First-principles data

HSE06 gives Ge on Zr's site next to interstitial F in monoclinic ZrO2 (P21/c) (remark: Ge_Zr–F_i(+2) can rearrange into a lower defect; Ge_Zr–F_i can rearrange into a lower defect; the host may rearrange around Ge_Zr–F_i(+2); another spin is within 0.1 eV) a spin magnetic moment in the +2 charge state of 1 μ_B.
HSE06 predicts that a vacancy on the Hf sublattice neighboring interstitial H in ordered Hf0.5Zr0.5O2 (Pc) (alloy in an ordered configuration) (remark: the host may rearrange around v_Hf–H_i(+1)) has a spin magnetic moment in the +1 charge state of 0 μ_B.
HSE06 predicts that Mg on Hf's site next to Ti on Hf's site in HfO2 (Pca21) (remark: the host may rearrange around Mg_Hf–Ti_Hf(+1); a lower state of Mg_Hf–Ti_Hf(+1) may be missing) has a spin magnetic moment in the +1 charge state of 1 μ_B.
HSE06 predicts that an O antisite on the N site in Si2N2O (disilicon dinitride oxide) (Cmc2_1) has a spin magnetic moment in the +1 charge state of 0 μ_B and a spin magnetic moment in the -1 charge state of 0 μ_B.